{"formula": "Ca2Al2O5", "sg": "Ima2", "case": "Cr on Al's site, site 4a at 0 0 0.49", "xc": "r2SCAN with HSE06 band edges", "number of unpaired electrons in the +2 charge state": 1, "number of unpaired electrons in the +1 charge state": 2, "number of unpaired electrons in the 0 charge state": 3, "number of unpaired electrons in the -1 charge state": 4}
{"formula": "ScZrMoO6", "sg": "P4_2nm, #102", "case": "(110)-oriented surface, O-terminated, with 2 O beneath, from the bulk band edges", "xc": "r2SCAN+U", "electron affinity (EA) [eV]": 4.92}
{"formula": "trirutile MgTa2O6", "case": "N at the O position (N_O), Wyckoff 4f, x = 0.31, y = 0.31, z = 0", "xc": "r2SCAN with HSE06 band edges", "remark": "further charges may be stable", "transition level ε(−1/0) measured from the VBM [eV]": 1.40, "transition level ε(−1/0) measured down from the CBM [eV]": 3.00}
{"formula": "alpha-Al2O3", "case": "Zr at the Al position neighboring La at the Al position (Zr_Al–La_Al)", "xc": "PBE0", "remark": "some electrons of La_Al–Zr_Al(-2) may be the host's own", "transition level ε(−2/−1) measured from the VBM [eV]": 8.37}
{"formula": "Cu3TeS3Cl", "sg": "R3m, #160", "case": "(11-20)-oriented surface, terminated by half a layer of S, with Cu beneath", "xc": "r²SCAN", "change in distance of the outermost S atoms from the slab midplane on relaxation [Å]": 0.18}
{"formula": "BaIn2As2", "sg": "P2/m", "xc": "r2SCAN+rVV10", "theoretical minimum vertical gap between the valence and conduction bands [eV]": 0.47}
{"formula": "Hf7ZrO16", "sg": "P-1", "case": "self-trapped electron", "xc": "r²SCAN", "trapping energy E_trap [eV]": 0.35, "energy level below the conduction band minimum [eV]": 1.10, "distortion energy E_dist [eV]": 0.75}
{"formula": "CuGaS0.208Te1.792", "sg": "I-42d, #122", "case": "statistically disordered mixed crystal", "xc": "r2SCAN+rVV10", "formation enthalpy [eV atom⁻¹]": -0.34}
{"formula": "BaCo2(AsO4)2", "sg": "R-3", "case": "(01-12) surface, ending in O over Co", "xc": "r2SCAN+U", "specific surface energy [J m-2]": 0.68}
{"formula": "SrNH", "sg": "Pnma, #62", "case": "P at the N position (P_N), Δμ at the growth limit of lowest defect ΔHf", "xc": "r2SCAN with HSE06 band edges", "remark": "further charges may be stable", "formation energy ΔEf with the Fermi level at the center of the bandgap [eV]": 1.96}
{"formula": "PbBiVO5", "sg": "C2/m, #12", "case": "(001)-oriented surface, O-terminated, with V beneath, from the bulk band edges", "xc": "HSE", "electron affinity (EA) [eV]": 4.41}
{"formula": "AlP0.969N0.031", "sg": "F-43m", "case": "random alloy", "xc": "r²SCAN", "formation enthalpy [eV atom⁻¹]": -0.75}
{"formula": "In2AlSb3", "sg": "I-4m2, #119", "case": "Sb_i diffusion, path: the easiest", "xc": "r2SCAN+rVV10 on a learned potential's paths", "migration energy [eV]": 0.32}
{"formula": "Ag2InAlTe4", "sg": "I-4", "case": "In on Ag's site, site 2a at 0 0 0, in the growth that favours it most", "xc": "r2SCAN+rVV10 with HSE06 band edges", "defect formation energy of the +2 charge state for EF at the valence band edge [eV]": -0.51, "defect formation energy of the 0 charge state for EF at the valence band edge [eV]": 1.27, "defect formation energy of the -1 charge state for EF at the valence band edge [eV]": 3.08, "defect formation energy of the -2 charge state for EF at the valence band edge [eV]": 4.69}
{"formula": "Sr2Cu(BO3)2", "sg": "P21/c", "case": "(001) surface, ending in half a plane of Cu over O, from the bulk band edges", "xc": "HSE", "electron affinity (EA) [eV]": 2.43}
{"formula": "Cu2B2SeS3", "sg": "C2", "case": "(11-1) surface, ending in S over CuB and, on the other side, ending in S over B", "xc": "r²SCAN", "mean E_surf [J m-2]": 0.31, "depth of empty surface states below the conduction band minimum [eV]": 0.43, "mean direction-averaged surface stress (tensile positive) [N/m]": 1.4}
{"formula": "TiO(SO4)", "sg": "C2/c, #15", "case": "(021)-oriented surface, terminated by half a layer of O, with S, 2 O (out of O2S), half a layer of O, O, Ti (out of TiO) and TiO2 beneath, from the bulk band edges", "xc": "HSE", "IP [eV]": 10.08}
{"formula": "chalcopyrite CdSiAs2", "case": "Si self-interstitial (Si_i), Δμ at the growth limit of lowest defect ΔHf", "xc": "r2SCAN with HSE06 band edges", "formation energy ΔEf with the Fermi level at the center of the bandgap [eV]": 3.40}
{"formula": "CaZn2Sb2", "sg": "P-3m1", "case": "O on Sb's site", "xc": "r2SCAN+rVV10 with HSE06 band edges", "remark": "further charges may be stable", "transition level ε(−1/0) measured from the VBM [eV]": 0.01, "transition level ε(−1/0) measured down from the CBM [eV]": 0.49}
{"formula": "BiN2F3", "sg": "P2_1/m, #11", "case": "(10-4)-oriented surface, terminated by 3 F (out of BiN2F3), with BiN2 (out of BiN2F3) and BiN2F3 beneath, from the bulk band edges", "xc": "r2SCAN+rVV10", "electron affinity (EA) [eV]": 2.84}
{"formula": "HfTiO4", "sg": "I4_1/a, #88", "case": "Al at the Ti position (Al_Ti)", "xc": "DD-RSH-CAM", "transition level ε(−1/+1) measured from the VBM [eV]": 1.53, "transition level ε(−1/+1) measured down from the CBM [eV]": 4.43}
{"formula": "CrSeS", "sg": "P2_1/m, #11", "xc": "r2SCAN+rVV10", "Cr–S nearest-neighbor distance [Å]": 2.32, "Cr–Se nearest-neighbor distance [Å]": 2.51}
{"formula": "epsilon-FeSi", "sg": "P2_13, #198", "case": "dilute-limit P incorporation", "xc": "r²SCAN", "remark": "it replaces Si", "solution energy E_sol at solute saturation [eV]": 0.43, "volume change of the host lattice [Å³ per solute atom]": -1.0}
{"formula": "Ca3Al2N4", "sg": "P21/c", "case": "(010) surface, ending in N over CaAl, from the bulk band edges", "xc": "r²SCAN", "IP [eV]": 3.42}
{"formula": "ZnB2O4", "sg": "C2/c, #15", "case": "(110)-oriented surface, O-terminated, with B beneath", "xc": "r²SCAN", "ESS − EV (filled surface states) [eV]": 0.11, "depth of empty surface states below the conduction band minimum [eV]": 0.16, "scalar surface stress ½ Tr f (positive if tensile) [N/m]": -0.8}
{"formula": "BaYCuTe2Se", "sg": "Cmcm, #63", "case": "Zr at the Y position (Zr_Y)", "xc": "r2SCAN+rVV10 with HSE06 band edges", "remark": "further charges may be stable", "number of unpaired electrons in the +1 charge state": 0.00, "number of unpaired electrons in the 0 charge state": 1}
{"formula": "antarcticite (CaCl2·6H2O)", "case": "(10-10)-oriented surface, H-terminated, with ClH2 beneath, from the bulk band edges", "xc": "r2SCAN+rVV10", "electron affinity (EA) [eV]": 1.60}
{"formula": "Y3ScO6", "sg": "R-3", "case": "Zr on Sc's site, site 3b at 0 0 0.5", "xc": "r2SCAN with HSE06 band edges", "number of unpaired electrons in the +1 charge state": 0.00, "number of unpaired electrons in the 0 charge state": 1, "number of unpaired electrons in the -1 charge state": 0.00, "number of unpaired electrons in the -2 charge state": 1, "number of unpaired electrons in the -3 charge state": 0.00}
{"formula": "KBiO2", "sg": "C2/c, #15", "case": "(11-1)-oriented surface, K-terminated, with O beneath, from the bulk band edges", "xc": "HSE", "IP [eV]": 4.02}
{"formula": "CrGeOS", "sg": "Amm2, #38", "xc": "r2SCAN+rVV10", "layer exfoliation energy [meV/Å²]": 32.0, "energy per atom required to isolate a layer from the bulk [meV atom⁻¹]": 68, "single-layer electronic density of states at the Fermi energy [per eV per atom]": 0.25, "vacuum level difference between the two sides of the monolayer [eV]": 1.77, "layer thickness d (between outermost atomic centres) [Å]": 4.36}
{"formula": "Ti6O", "sg": "P-31c, #163", "case": "dilute-limit Si incorporation", "xc": "r²SCAN", "remark": "it replaces Ti; with a chemical potential of -0.03 eV for the replaced atom", "heat of solution ΔH_sol from the pure element [eV]": -0.31}
{"formula": "GdPdZn", "sg": "P-62m, #189", "case": "(10-10)-oriented surface, terminated by half a layer of Zn, with Pd beneath and, on the other side, terminated by half a layer of Zn, with GdPdZn beneath", "xc": "r²SCAN", "mean E_surf [J m-2]": 1.25, "mean direction-averaged surface stress (tensile positive) [N/m]": 0.5}